Relaxed structures from a DFT study of a free-standing (-111) film of 6 cation layers cut from monoclinic (P21/c) Hf0.5Zr0.5O2; Hf and Zr in alternate planes, with 2 H2O taken up on each face, doped with 1 Si for Hf per 44 Å² cell

They can include metastable forms, forms that only their symmetry keeps from distorting, and reference structures, such as a clean host or a free molecule. Many lattices were held, and may come from another functional. Learned potentials proposed many of the starting structures, and made any amorphous part.

A film (8 H, 11 Hf, 52 O, 1 Si and 12 Zr atoms), relaxed in r2SCAN+rVV10:
84
Lattice="6.7262 0 0 3.2387 6.5365 0 0 0 34.7" pbc="T T F"
H 1.617 0.763 6.978
H 5.085 0.188 7.185
H 3.862 1.172 7.211
O 4.872 1.129 7.269
O 2.272 1.199 7.53
H 8.434 3.457 7.771
O 8.497 4.311 8.229
O 5.595 3.594 8.789
O 0.191 0.065 8.947
Zr 3.669 4.483 9.321
Hf 5.424 1.562 9.433
O 3.47 2.441 9.457
Zr 2.109 0.885 9.601
O 7.304 6.479 9.593
Hf 7.085 4.491 9.913
O 7.375 2.315 10.205
O 5.178 5.426 10.491
O 2.336 4.597 10.807
O 5.209 1.825 11.457
O 2.399 1.136 11.862
O 6.895 4.256 12.039
Zr 7.149 2.034 12.359
O 0.237 0 12.549
Hf 5.408 5.669 12.65
Zr 8.883 4.984 12.821
O 4.121 4.073 12.88
Hf 3.91 2.055 13.046
O 7.372 6.4 13.388
O 1.933 2.979 13.592
O 5.842 2.176 13.942
O 5.196 6.026 14.648
O 9.143 5.253 15.024
O 3.668 1.84 15.195
Zr 7.153 6.17 15.538
O 6.966 4.129 15.663
Hf 2.177 3.241 15.784
Zr 5.655 2.571 15.95
O 0.883 1.669 16.057
Hf 3.903 6.186 16.231
O 4.147 3.99 16.538
O 5.424 0.567 16.756
O 5.844 6.298 17.117
O 1.967 3.609 17.779
O 5.91 2.834 18.181
O 3.666 5.974 18.367
Zr 3.921 3.758 18.684
O 3.739 1.722 18.856
Hf 5.667 0.836 18.975
Zr 2.42 0.164 19.114
O 7.612 5.799 19.209
Hf 7.404 3.779 19.367
O 0.915 1.581 19.71
O 5.43 4.698 19.894
O 2.608 3.91 20.246
O 5.481 1.149 20.995
O 2.677 0.416 21.339
O 7.156 3.545 21.49
Zr 0.698 1.343 21.841
O 3.744 5.854 22.025
Hf 5.671 4.928 22.087
O 4.381 3.353 22.296
Zr 2.419 4.276 22.262
Hf 4.131 1.349 22.564
O 7.639 5.66 22.883
O 2.183 2.296 23.021
O 6.118 1.581 23.536
O 5.428 5.249 24.082
O 2.801 4.452 24.42
O 3.667 1.008 24.545
Zr 7.373 5.478 25.036
Si 6.378 1.761 25.167
O 7.338 3.307 25.152
Zr 2.606 2.551 25.32
O 1.148 1.083 25.593
Hf 4.132 5.574 25.59
O 5.765 0.152 25.693
O 5.178 2.598 26.038
H 5.568 3.432 26.364
O 5.948 5.484 26.544
O 3.127 4.152 26.829
H 2.939 0.486 27.172
O 3.131 1.465 27.301
H 4.1 1.545 27.26
H 3.349 3.878 27.722

A film (8 H, 11 Hf, 52 O, 1 Si and 12 Zr atoms), relaxed in r2SCAN+rVV10:
84
Lattice="6.7262 0 0 3.2387 6.5365 0 0 0 34.8" pbc="T T F"
H 1.612 0.796 6.977
H 5.079 0.208 7.176
H 3.862 1.197 7.209
O 4.872 1.149 7.265
O 2.268 1.231 7.529
H 1.716 3.457 7.777
O 8.501 4.315 8.229
O 5.598 3.603 8.789
O 0.195 0.076 8.942
Zr 3.673 4.494 9.32
Hf 5.428 1.572 9.431
O 3.474 2.453 9.464
Zr 2.113 0.896 9.599
O 7.305 6.488 9.581
Hf 7.088 4.501 9.911
O 7.379 2.325 10.205
O 5.182 5.438 10.489
O 2.337 4.615 10.804
O 5.214 1.824 11.457
O 2.403 1.143 11.861
O 6.899 4.265 12.037
Zr 7.154 2.042 12.358
O 0.242 0.009 12.56
Hf 5.412 5.676 12.65
Zr 8.888 4.99 12.819
O 4.123 4.079 12.866
Hf 3.914 2.063 13.044
O 7.378 6.406 13.391
O 1.938 2.987 13.59
O 5.844 2.197 13.938
O 5.205 6.013 14.65
O 9.149 5.252 15.026
O 3.674 1.844 15.193
Zr 7.159 6.173 15.539
O 6.976 4.135 15.688
Hf 2.184 3.242 15.787
Zr 5.664 2.571 15.948
O 0.885 1.669 16.032
Hf 3.909 6.19 16.232
O 4.158 3.991 16.545
O 5.43 0.571 16.755
O 5.847 6.327 17.113
O 1.983 3.568 17.787
O 5.922 2.821 18.186
O 3.677 5.97 18.364
Zr 3.935 3.751 18.683
O 3.755 1.722 18.907
Hf 5.678 0.827 18.984
Zr 2.434 0.152 19.117
O 7.615 5.785 19.165
Hf 7.413 3.773 19.37
O 0.932 1.567 19.728
O 5.438 4.691 19.898
O 2.617 3.962 20.238
O 5.502 1.073 21.008
O 2.696 0.364 21.349
O 7.171 3.53 21.483
Zr 0.717 1.317 21.853
Hf 5.695 4.899 22.111
O 4.39 3.328 22.237
O 3.784 5.841 22.175
Zr 2.45 4.23 22.256
Hf 4.139 1.336 22.571
O 7.679 5.621 22.897
O 2.205 2.278 22.98
O 6.112 1.641 23.518
O 5.522 5.052 24.144
O 3.67 0.921 24.527
O 2.781 4.392 24.459
Zr 7.482 5.424 24.992
Si 6.407 1.762 25.144
O 7.373 3.255 25.349
O 1.186 0.996 25.379
Zr 2.68 2.447 25.48
Hf 4.128 5.535 25.528
O 5.806 0.14 25.67
O 5.086 2.569 25.911
H 5.458 3.316 26.402
O 5.983 5.543 26.608
O 3.223 4.222 26.883
H 6.052 6.444 27.06
O 2.842 1.518 27.334
H 3.67 1.705 27.786
H 3.333 4.068 27.823

A film (8 H, 11 Hf, 52 O, 1 Si and 12 Zr atoms), relaxed in r2SCAN+rVV10:
84
Lattice="6.7262 0 0 3.2387 6.5365 0 0 0 35" pbc="T T F"
H 1.516 0.827 7.015
H 4.983 0.237 7.217
H 3.766 1.227 7.25
O 4.776 1.178 7.308
O 2.172 1.259 7.568
H 8.347 3.486 7.819
O 8.405 4.344 8.271
O 5.501 3.631 8.832
O 0.098 0.104 8.985
Zr 3.576 4.523 9.363
Hf 5.33 1.601 9.474
O 3.377 2.481 9.505
Zr 2.016 0.923 9.639
O 7.208 6.517 9.625
Hf 6.992 4.528 9.953
O 7.282 2.353 10.246
O 5.085 5.465 10.531
O 8.967 4.642 10.847
O 5.117 1.855 11.498
O 2.306 1.172 11.902
O 6.802 4.293 12.078
Zr 7.058 2.07 12.398
O 0.145 0.037 12.598
Hf 5.315 5.705 12.69
O 4.027 4.109 12.913
Zr 8.79 5.021 12.861
Hf 3.817 2.092 13.085
O 7.28 6.436 13.43
O 1.841 3.016 13.631
O 5.748 2.22 13.981
O 5.106 6.051 14.69
O 9.051 5.285 15.066
O 3.576 1.875 15.235
Zr 7.061 6.204 15.579
O 6.876 4.164 15.716
Hf 2.085 3.273 15.824
Zr 5.564 2.602 15.99
O 7.515 1.701 16.081
Hf 3.811 6.221 16.272
O 4.058 4.023 16.582
O 5.332 0.6 16.798
O 5.751 6.347 17.154
O 1.878 3.616 17.821
O 5.824 2.855 18.223
O 3.579 6.006 18.406
Zr 3.833 3.788 18.722
O 3.655 1.755 18.93
Hf 5.579 0.864 19.022
Zr 2.335 0.188 19.156
O 7.519 5.825 19.224
Hf 7.317 3.808 19.41
O 0.83 1.604 19.766
O 5.347 4.722 19.933
O 2.513 3.983 20.269
O 5.406 1.136 21.053
O 2.585 0.424 21.377
O 7.077 3.554 21.538
Zr 7.35 1.351 21.886
Hf 5.588 4.937 22.14
O 3.681 5.881 22.157
O 4.273 3.363 22.256
Zr 2.341 4.279 22.299
Hf 4.044 1.369 22.606
O 7.551 5.699 22.88
O 2.122 2.288 23.063
O 5.974 1.715 23.588
O 5.437 4.995 24.171
O 2.628 4.533 24.413
O 3.722 0.975 24.641
Zr 7.37 5.454 25.014
Si 6.489 1.947 25.126
O 0.967 0.868 25.263
O 7.316 3.349 25.259
Zr 2.56 2.462 25.442
Hf 4.089 5.359 25.663
O 5.604 1.845 26.467
O 3.891 3.572 26.477
O 8.881 5.888 26.458
H 4.956 2.609 26.649
O 5.954 5.66 26.613
H 5.529 0.251 26.845
H 2.705 0.016 27.071
O 2.37 1.61 27.295
H 2.858 2.07 27.985

A film (8 H, 11 Hf, 52 O, 1 Si and 12 Zr atoms), relaxed in r2SCAN+rVV10:
84
Lattice="6.7262 0 0 3.2387 6.5365 0 0 0 35" pbc="T T F"
H 1.521 0.906 7.018
H 4.986 0.307 7.214
O 4.781 1.248 7.306
H 3.773 1.299 7.25
O 2.177 1.339 7.571
H 8.358 3.542 7.823
O 8.414 4.402 8.272
O 5.508 3.693 8.833
O 0.106 0.17 8.983
Zr 3.583 4.587 9.364
Hf 5.338 1.664 9.475
O 3.385 2.547 9.517
O 3.973 0.044 9.614
Zr 2.024 0.988 9.64
Hf 6.999 4.594 9.952
O 7.29 2.417 10.25
O 5.092 5.531 10.53
O 8.971 4.721 10.846
O 5.126 1.9 11.5
O 2.313 1.23 11.906
O 6.81 4.357 12.077
Zr 7.064 2.133 12.401
O 0.155 0.102 12.626
Hf 5.323 5.765 12.692
O 4.028 4.167 12.885
Zr 8.799 5.079 12.864
Hf 3.822 2.156 13.087
O 7.289 6.495 13.442
O 1.846 3.079 13.636
O 5.749 2.311 13.974
O 5.118 6.055 14.698
O 9.063 5.322 15.077
O 3.585 1.938 15.233
Zr 7.066 6.255 15.585
Hf 2.087 3.323 15.845
O 6.886 4.223 15.778
O 7.511 1.745 16.023
Zr 5.572 2.647 15.99
Hf 3.824 6.276 16.275
O 4.064 4.063 16.625
O 5.34 0.647 16.796
O 5.754 6.49 17.14
O 1.874 3.599 17.863
O 5.863 2.83 18.206
O 3.589 6.059 18.402
Zr 3.851 3.805 18.737
Hf 5.615 0.888 19.024
O 3.706 1.807 19.091
O 7.538 5.855 19.142
Zr 2.356 0.188 19.172
Hf 7.284 3.861 19.421
O 0.839 1.644 19.846
O 5.378 4.734 19.76
O 2.48 4.128 20.328
O 5.534 0.92 21.121
O 2.59 0.425 21.34
O 7.034 3.598 21.675
Zr 0.77 1.201 21.952
O 4.336 3.316 22.1
Zr 2.45 4.368 22.301
Hf 4.032 1.132 22.511
Si 5.785 3.603 22.728
O 3.718 5.968 22.901
O 2.221 2.304 23.047
O 7.841 5.776 23.033
O 6.026 2.114 23.451
O 5.734 4.707 23.901
O 2.585 4.311 24.477
O 3.921 1.019 24.666
O 1.084 0.949 25.101
Zr 7.517 5.382 25.061
Hf 4.15 5.5 25.05
Hf 2.494 2.433 25.321
Zr 5.87 1.87 25.587
O 7.344 3.399 25.688
O 4.377 3.266 25.921
O 9.067 6.318 26.022
O 5.823 5.673 26.38
H 2.557 0.006 26.844
O 2.369 1.736 27.307
H 7.501 1.827 27.746
O 6.499 1.967 27.789
H 3.013 2.082 27.931
H 6.414 2.911 27.982

A film (8 H, 11 Hf, 52 O, 1 Si and 12 Zr atoms), relaxed in r2SCAN+rVV10:
84
Lattice="6.7262 0 0 3.2387 6.5365 0 0 0 35.3" pbc="T T F"
H 1.522 0.943 6.994
H 4.988 0.334 7.185
H 3.779 1.331 7.224
O 4.787 1.276 7.279
O 2.179 1.375 7.548
H 8.369 3.557 7.8
O 8.422 4.419 8.246
O 5.515 3.713 8.808
O 0.114 0.19 8.956
Zr 3.59 4.608 9.339
Hf 5.345 1.684 9.45
O 3.393 2.568 9.496
O 3.979 0.063 9.583
Zr 2.031 1.009 9.615
Hf 7.007 4.614 9.926
O 7.297 2.437 10.226
O 5.1 5.552 10.505
O 8.977 4.743 10.819
O 5.134 1.916 11.475
O 2.32 1.248 11.88
O 6.817 4.375 12.051
Zr 7.072 2.15 12.375
O 0.163 0.121 12.601
Hf 5.33 5.782 12.666
Zr 8.806 5.098 12.838
O 4.034 4.185 12.858
Hf 3.83 2.174 13.06
O 7.296 6.514 13.416
O 1.853 3.098 13.61
O 5.756 2.329 13.947
O 5.126 6.074 14.672
O 9.071 5.34 15.05
O 3.592 1.955 15.206
Zr 7.074 6.272 15.559
O 6.894 4.24 15.75
Hf 2.096 3.341 15.816
O 7.519 1.762 15.995
Zr 5.581 2.662 15.962
Hf 3.832 6.294 16.249
O 4.073 4.08 16.596
O 5.348 0.664 16.769
O 5.762 6.504 17.115
O 1.881 3.619 17.833
O 5.873 2.846 18.178
O 3.596 6.076 18.376
Zr 3.861 3.821 18.705
Hf 5.622 0.905 19
Zr 2.364 0.204 19.147
O 3.712 1.823 19.055
O 7.547 5.872 19.119
Hf 7.291 3.877 19.389
O 5.387 4.749 19.731
O 0.85 1.66 19.819
O 2.488 4.143 20.293
O 5.537 0.959 21.095
O 2.602 0.444 21.315
O 7.047 3.611 21.643
Zr 0.779 1.222 21.924
O 4.345 3.338 22.066
Zr 2.453 4.371 22.262
Hf 4.035 1.164 22.492
Si 5.795 3.621 22.694
O 3.723 5.975 22.857
O 2.233 2.326 23.007
O 7.866 5.811 22.997
O 6.027 2.138 23.431
O 5.761 4.747 23.839
O 2.581 4.319 24.447
O 3.912 1.032 24.674
O 1.114 0.976 25.029
Zr 7.54 5.413 25.006
Hf 4.147 5.532 24.968
Hf 2.508 2.455 25.353
Zr 5.904 1.893 25.583
O 7.352 3.436 25.699
O 4.433 3.321 25.862
O 9.098 6.333 25.953
O 5.807 5.649 26.359
H 5.763 4.787 26.799
O 2.325 1.898 27.34
H 2.555 0.963 27.445
O 6.558 1.822 27.743
H 7.612 1.874 27.671
H 6.289 2.554 28.306

A film (8 H, 11 Hf, 52 O, 1 Si and 12 Zr atoms), relaxed in r2SCAN+rVV10:
84
Lattice="6.7262 0 0 3.2387 6.5365 0 0 0 34.8" pbc="T T F"
H 1.499 0.821 6.995
H 4.968 0.24 7.198
H 3.749 1.226 7.227
O 4.758 1.181 7.284
O 2.155 1.255 7.547
H 8.325 3.496 7.795
O 8.385 4.352 8.249
O 5.482 3.639 8.81
O 0.078 0.111 8.963
Zr 3.556 4.53 9.342
Hf 5.31 1.608 9.451
O 3.356 2.488 9.481
Zr 1.996 0.929 9.618
O 7.188 6.524 9.602
Hf 6.972 4.537 9.931
O 7.263 2.36 10.225
O 5.065 5.473 10.51
O 8.947 4.653 10.826
O 5.096 1.859 11.476
O 2.287 1.177 11.88
O 6.782 4.302 12.056
Zr 7.038 2.078 12.375
O 0.127 0.047 12.587
Hf 5.296 5.712 12.669
Zr 8.77 5.028 12.844
O 4.005 4.116 12.885
Hf 3.794 2.101 13.064
O 7.26 6.444 13.416
O 1.82 3.024 13.607
O 5.725 2.242 13.953
O 5.09 6.04 14.674
O 9.035 5.285 15.051
O 3.557 1.885 15.213
Zr 7.039 6.21 15.566
O 6.857 4.174 15.71
Hf 2.065 3.28 15.816
O 7.489 1.704 16.034
Zr 5.549 2.61 15.956
Hf 3.804 6.228 16.252
O 4.042 4.024 16.578
O 5.319 0.612 16.762
O 5.728 6.383 17.142
O 1.852 3.584 17.81
O 5.812 2.844 18.215
O 3.578 6.017 18.396
Zr 3.795 3.76 18.7
Hf 5.577 0.85 18.962
O 3.647 1.743 18.987
O 7.494 5.806 19.105
Zr 2.333 0.165 19.177
Hf 7.259 3.826 19.432
O 0.904 1.642 19.834
O 5.27 4.693 19.968
O 2.45 3.965 20.223
O 5.48 1.066 20.95
O 2.712 0.106 21.426
O 6.938 3.947 21.586
Zr 0.678 1.227 21.909
Si 5.404 4.824 21.931
O 3.844 5.743 21.979
O 4.39 3.42 22.111
Zr 2.347 4.306 22.203
Hf 4.16 1.334 22.476
O 2.22 2.271 22.861
O 8.044 5.91 22.961
O 6.082 1.739 23.351
O 5.605 5.131 23.682
O 2.724 4.352 24.323
O 3.95 1.093 24.609
Zr 7.56 5.415 24.87
O 1.197 0.89 25.082
Hf 2.528 2.463 25.23
Hf 4.275 5.386 25.232
Zr 5.939 1.83 25.375
O 7.356 3.417 25.354
O 4.451 3.331 25.866
O 9.104 6.293 25.919
O 6.004 5.646 26.43
H 2.752 0.002 26.833
O 2.427 1.914 27.225
H 7.528 2 27.637
O 6.53 2.099 27.612
H 6.377 3.046 27.732
H 3.085 2.308 27.805

A film (8 H, 11 Hf, 52 O, 1 Si and 12 Zr atoms), relaxed in r2SCAN+rVV10:
84
Lattice="6.7262 0 0 3.2387 6.5365 0 0 0 34.7" pbc="T T F"
H 1.49 0.938 6.999
H 4.954 0.325 7.189
H 3.747 1.324 7.228
O 4.755 1.267 7.283
O 2.147 1.369 7.553
H 8.337 3.545 7.801
O 8.391 4.407 8.247
O 5.484 3.702 8.809
O 6.809 0.181 8.958
Zr 3.559 4.597 9.337
Hf 5.314 1.673 9.455
O 3.363 2.558 9.502
O 3.948 0.053 9.585
Zr 1.999 1 9.619
Hf 6.976 4.603 9.926
O 7.265 2.426 10.231
O 5.068 5.541 10.503
O 8.946 4.735 10.817
O 5.104 1.903 11.481
O 2.289 1.238 11.884
O 6.787 4.363 12.052
Zr 7.038 2.139 12.383
O 0.13 0.11 12.609
Hf 5.299 5.771 12.66
O 4.002 4.172 12.847
Zr 8.777 5.08 12.837
Hf 3.798 2.164 13.066
O 7.268 6.501 13.412
O 1.821 3.084 13.62
O 5.726 2.331 13.959
O 5.097 6.047 14.664
O 9.039 5.318 15.047
O 3.557 1.941 15.205
Zr 7.049 6.256 15.544
Hf 2.073 3.321 15.836
O 6.879 4.228 15.785
O 7.49 1.753 16.032
Zr 5.543 2.666 15.979
Hf 3.793 6.269 16.237
O 4.036 4.064 16.606
O 5.315 0.663 16.741
O 5.723 6.479 17.087
O 1.907 3.579 17.875
O 5.789 2.889 18.212
O 3.55 6.014 18.345
Zr 3.799 3.817 18.763
Hf 5.579 0.876 18.962
O 3.651 1.812 18.991
Zr 2.331 0.228 19.083
O 7.501 5.833 19.075
Hf 7.291 3.832 19.404
O 0.852 1.598 19.68
O 5.316 4.802 19.832
O 2.406 4.118 20.533
O 5.391 1.057 20.944
O 2.654 0.388 21.326
O 6.766 3.349 21.322
Zr 7.382 1.403 21.827
Zr 5.691 4.909 21.985
O 3.679 5.867 22.081
O 4.121 3.482 22.18
Si 2.676 4.534 22.221
Hf 4.097 1.464 22.428
O 7.842 5.319 22.615
O 2.138 2.252 22.988
O 5.991 1.727 23.351
O 5.592 5.16 23.974
O 2.761 4.441 24.107
O 3.924 0.94 24.495
Zr 7.55 5.297 24.791
Hf 2.482 2.401 25.095
O 1.108 0.835 25.154
O 7.364 3.363 25.318
Zr 5.891 1.729 25.37
Hf 4.211 5.351 25.41
O 4.356 3.235 25.802
O 9.017 6.194 25.959
O 6.003 5.552 26.515
H 6.043 6.444 26.916
O 2.397 1.838 27.137
H 7.557 1.971 27.542
O 6.546 2.082 27.558
H 3.048 2.265 27.701
H 6.412 3.032 27.69

A film (8 H, 11 Hf, 52 O, 1 Si and 12 Zr atoms), relaxed in r2SCAN+rVV10:
84
Lattice="6.7262 0 0 3.2387 6.5365 0 0 0 34.9" pbc="T T F"
H 1.439 1.069 7.014
H 4.893 0.427 7.18
H 3.697 1.436 7.24
O 4.705 1.37 7.288
O 2.096 1.495 7.572
H 8.31 3.598 7.831
O 8.354 4.468 8.267
O 5.442 3.774 8.825
O 6.773 0.26 8.964
Zr 3.518 4.674 9.354
Hf 5.275 1.746 9.463
O 3.325 2.636 9.542
O 3.899 0.127 9.565
Zr 1.961 1.074 9.634
Hf 6.933 4.682 9.939
O 7.226 2.502 10.249
O 5.026 5.619 10.522
O 8.898 4.837 10.826
O 5.068 1.935 11.491
O 2.255 1.292 11.9
O 6.748 4.444 12.065
Zr 7.002 2.208 12.389
O 0.092 0.185 12.658
Hf 5.251 5.84 12.696
O 3.956 4.238 12.818
Zr 8.738 5.147 12.849
Hf 3.768 2.236 13.07
O 3.985 0.023 13.463
O 1.79 3.147 13.611
O 5.687 2.467 13.945
O 5.037 6.085 14.719
O 9.038 5.326 15.052
O 3.533 2.025 15.212
Zr 6.993 6.289 15.568
Hf 2.067 3.361 15.823
O 7.468 1.787 15.925
O 6.893 4.286 15.872
Zr 5.547 2.689 15.985
Hf 3.699 6.358 16.29
O 5.268 0.699 16.596
O 4.033 4.162 16.704
O 5.627 6.486 17.199
O 2.03 3.277 17.883
O 5.93 2.942 18.146
O 3.28 6.404 18.545
Zr 3.973 3.574 18.732
O 4.067 1.491 19.001
Zr 2.35 0.151 19.165
O 7.567 5.66 19.175
Si 5.359 0.392 19.287
Hf 7.399 3.592 19.37
O 1.259 1.666 19.946
O 5.344 4.722 19.903
O 2.659 4.006 20.242
O 5.617 0.822 20.869
O 2.792 0.255 21.404
O 7.199 3.457 21.523
Zr 0.811 1.213 21.911
Hf 5.749 4.823 22.105
O 4.437 3.212 22.157
Zr 2.505 4.163 22.236
O 3.84 5.744 22.212
Hf 4.257 1.227 22.556
O 7.75 5.567 22.912
O 2.319 2.153 23.069
O 6.138 1.538 23.412
O 5.601 5.021 24.125
O 2.751 4.325 24.453
O 4.016 0.944 24.671
Zr 7.563 5.271 25.028
O 1.209 0.77 25.304
Hf 2.574 2.346 25.304
O 7.389 3.283 25.437
Zr 5.979 1.685 25.48
Hf 4.252 5.28 25.57
O 4.455 3.174 26.006
O 9.071 6.194 26.129
O 6.064 5.509 26.693
H 6.091 6.396 27.103
O 2.452 1.838 27.329
H 7.57 1.943 27.721
O 6.567 2.027 27.701
H 6.397 2.972 27.818
H 3.118 2.252 27.886

A film (8 H, 11 Hf, 52 O, 1 Si and 12 Zr atoms), relaxed in r2SCAN+rVV10:
84
Lattice="6.7262 0 0 3.2387 6.5365 0 0 0 34.9" pbc="T T F"
H 1.425 1.077 7.008
H 4.88 0.428 7.173
H 3.686 1.439 7.234
O 4.693 1.371 7.282
O 2.083 1.501 7.567
H 8.301 3.586 7.828
O 8.343 4.458 8.262
O 5.428 3.768 8.821
O 6.761 0.254 8.957
Zr 3.505 4.668 9.351
Hf 5.261 1.74 9.461
O 3.312 2.632 9.547
O 3.883 0.121 9.55
Zr 1.948 1.068 9.628
Hf 6.921 4.676 9.932
O 7.213 2.495 10.246
O 5.013 5.613 10.519
O 8.885 4.846 10.821
O 5.057 1.915 11.49
O 2.238 1.28 11.895
O 6.732 4.433 12.053
Zr 6.987 2.197 12.386
O 0.092 0.177 12.695
Hf 5.247 5.825 12.692
O 3.942 4.231 12.82
Zr 8.721 5.139 12.845
Hf 3.741 2.225 13.069
O 3.978 0.013 13.454
O 1.77 3.151 13.597
O 5.661 2.456 13.938
O 5.085 6.031 14.729
O 8.976 5.348 15.062
O 3.498 1.966 15.188
Zr 6.995 6.294 15.577
O 7.436 1.767 15.906
Hf 2.031 3.343 15.85
O 6.839 4.291 15.884
Zr 5.515 2.692 15.957
Hf 3.713 6.307 16.239
O 4.056 4.077 16.57
O 5.246 0.726 16.708
O 2.368 0.124 17.273
O 1.854 3.516 17.832
O 5.925 2.803 18.24
O 3.254 5.857 18.182
Zr 3.872 3.919 18.733
Si 2.65 0.56 18.851
O 3.683 1.831 18.932
Zr 5.669 0.837 18.973
O 7.203 6.003 19.094
Hf 7.295 3.951 19.359
O 1.243 1.105 19.582
O 5.34 4.609 19.963
O 2.482 4.231 20.199
O 5.598 0.975 20.947
O 7.202 3.356 21.382
O 2.767 0.26 21.517
Zr 0.827 1.131 21.854
Hf 5.718 4.807 22.083
O 4.377 3.2 22.176
O 3.807 5.701 22.204
Zr 2.463 4.116 22.267
Hf 4.257 1.216 22.573
O 7.718 5.482 22.893
O 2.249 2.154 23.083
O 6.178 1.474 23.426
O 5.575 4.986 24.124
O 2.73 4.303 24.45
O 4.004 0.912 24.668
Zr 7.536 5.235 25.034
O 1.205 0.734 25.343
Hf 2.557 2.314 25.314
Zr 5.976 1.644 25.48
O 7.378 3.254 25.456
Hf 4.238 5.243 25.576
O 4.438 3.141 26.003
O 9.05 6.156 26.13
O 6.053 5.471 26.698
H 6.08 6.359 27.107
O 2.45 1.809 27.34
H 7.561 1.905 27.731
O 6.558 1.986 27.708
H 6.387 2.932 27.826
H 3.118 2.227 27.892

A film (8 H, 11 Hf, 52 O, 1 Si and 12 Zr atoms), relaxed in r2SCAN+rVV10:
84
Lattice="6.7262 0 0 3.2387 6.5365 0 0 0 34.9" pbc="T T F"
H 1.409 1.181 7.009
H 4.858 0.493 7.174
H 3.675 1.515 7.241
O 4.68 1.437 7.29
O 2.067 1.592 7.577
H 8.296 3.604 7.837
O 8.33 4.479 8.266
O 5.411 3.792 8.827
O 6.743 0.305 8.947
Zr 3.487 4.708 9.355
O 3.861 0.166 9.532
Hf 5.246 1.775 9.476
Zr 1.929 1.108 9.628
O 3.301 2.677 9.602
Hf 6.898 4.72 9.929
O 7.197 2.529 10.268
O 4.995 5.664 10.495
O 8.852 4.934 10.806
O 5.067 1.918 11.527
O 2.205 1.301 11.889
O 6.698 4.447 12.033
Zr 6.969 2.229 12.387
O 3.92 4.243 12.729
Hf 5.235 5.837 12.706
O 6.807 0.233 12.752
Zr 8.716 5.174 12.831
Hf 3.688 2.246 13.041
O 4.013 0.019 13.411
O 1.726 3.202 13.539
O 5.578 2.605 14.079
O 5.055 5.997 14.693
O 3.23 1.801 14.997
O 9.137 5.28 15.075
Zr 7.069 6.408 15.585
Si 5.861 3.045 15.651
O 6.893 4.313 15.744
Zr 2.149 3.308 15.787
O 7.156 1.944 15.921
Hf 3.764 6.433 16.216
O 4.463 3.571 16.403
O 5.302 0.523 16.825
O 2.446 0.183 17.057
O 2.084 3.449 17.757
O 3.685 5.826 18.233
O 5.981 2.721 18.364
Zr 4.052 3.6 18.656
Hf 5.686 0.735 18.967
O 3.785 1.63 19.027
Zr 2.439 0.069 19.129
O 7.593 5.665 19.056
Hf 7.478 3.674 19.39
O 0.962 1.416 19.743
O 5.449 4.636 19.914
O 2.69 3.868 20.219
O 5.53 0.916 21.003
O 2.735 0.271 21.363
O 7.233 3.419 21.484
Zr 0.734 1.182 21.893
Hf 5.741 4.811 22.101
O 3.817 5.706 22.133
Zr 2.5 4.12 22.249
O 4.434 3.218 22.256
Hf 4.233 1.21 22.566
O 7.71 5.531 22.892
O 2.273 2.126 23.072
O 6.139 1.484 23.459
O 5.564 5.064 24.117
O 2.727 4.324 24.438
O 3.992 0.924 24.7
Zr 7.535 5.263 25.029
Hf 2.546 2.334 25.307
O 1.188 0.763 25.363
O 7.358 3.277 25.422
Zr 5.954 1.667 25.508
Hf 4.227 5.269 25.581
O 4.43 3.171 26.002
O 9.045 6.165 26.144
O 6.045 5.481 26.702
H 6.079 6.366 27.113
O 2.43 1.869 27.342
O 6.555 2.039 27.713
H 7.562 1.96 27.729
H 6.382 2.984 27.827
H 3.094 2.294 27.891

A film (8 H, 11 Hf, 52 O, 1 Si and 12 Zr atoms), relaxed in r2SCAN+rVV10:
84
Lattice="6.7262 0 0 3.2387 6.5365 0 0 0 34.9" pbc="T T F"
H 1.388 1.166 7.013
H 4.85 0.496 7.178
H 3.664 1.514 7.241
O 4.669 1.44 7.292
O 2.048 1.584 7.575
H 8.281 3.613 7.837
O 8.316 4.487 8.268
O 5.409 3.796 8.836
O 6.735 0.308 8.961
Zr 3.477 4.713 9.355
O 3.85 0.166 9.528
Hf 5.226 1.785 9.485
Zr 1.922 1.11 9.629
O 3.281 2.681 9.57
Hf 6.902 4.724 9.933
O 7.184 2.532 10.282
O 4.992 5.652 10.507
O 8.859 4.938 10.813
O 5.004 1.956 11.523
O 2.246 1.273 11.881
O 6.716 4.501 12.06
Zr 6.949 2.215 12.386
O 0.115 0.219 12.749
Hf 5.252 5.852 12.68
O 3.932 4.256 12.75
Zr 8.731 5.158 12.862
Hf 3.654 2.289 13.097
O 1.73 3.165 13.443
O 3.975 0.097 13.552
O 5.574 2.425 14.014
O 5.206 5.766 14.738
O 9.104 5.397 15.002
O 3.23 2.324 15.369
Zr 7.14 6.05 15.588
O 7.235 3.962 15.83
O 7.51 1.595 15.993
Zr 5.531 2.611 15.983
Si 1.815 2.865 16.094
Hf 3.841 6.072 16.224
O 5.288 0.652 16.743
O 4.445 4.137 16.757
O 5.832 6.474 17.108
O 2.072 3.291 17.679
O 5.968 2.72 18.239
O 3.64 5.924 18.367
Zr 3.998 3.678 18.709
Hf 5.682 0.755 18.986
O 3.782 1.672 19.039
O 7.617 5.679 19.032
Zr 2.442 0.11 19.097
Hf 7.437 3.688 19.37
O 0.952 1.497 19.759
O 5.482 4.633 19.899
O 2.605 3.939 20.203
O 5.517 0.947 21.003
O 2.717 0.29 21.37
O 7.204 3.45 21.485
Zr 0.723 1.214 21.886
Hf 5.72 4.84 22.097
O 3.792 5.734 22.119
O 4.397 3.249 22.216
Zr 2.464 4.157 22.248
Hf 4.209 1.244 22.561
O 7.688 5.563 22.896
O 2.251 2.161 23.069
O 6.112 1.527 23.453
O 5.537 5.08 24.113
O 2.701 4.353 24.433
O 3.966 0.953 24.694
Zr 7.507 5.291 25.029
O 1.162 0.79 25.349
Hf 2.521 2.362 25.303
O 7.336 3.306 25.429
Zr 5.928 1.697 25.5
Hf 4.2 5.297 25.577
O 4.402 3.199 26
O 9.02 6.194 26.139
O 6.016 5.515 26.698
H 6.047 6.402 27.106
O 2.407 1.884 27.336
H 7.535 1.977 27.727
O 6.529 2.057 27.712
H 6.357 3.002 27.83
H 3.072 2.306 27.887
